Calculated properties

Formula  Symmetry  Case  Method  Empty surface states below conduction bottom [eV]  Tensile surface stress averaged over directions [N/m]
BaRh2(P2O7)2(010) slab  P-1, no. 2  terminated by a half layer of Ba, with O beneath  r2SCAN  1.09  0.2
Tutton's salt Cs2Mn(SO4)2·6H2O(010) slab  -  O-terminated, with OH beneath  r²SCAN+U  0.12  0.3
CaCoSi2O6 pyroxene(010) slab  -  terminated by a half layer of O, with Ca beneath  r²SCAN+U  0.48  1.2
antiperovskite Ca3BiN(110) slab  Pm-3m, no. 221  terminated by a half layer of Ca, with CaBiN beneath  r2SCAN  0.26  0.2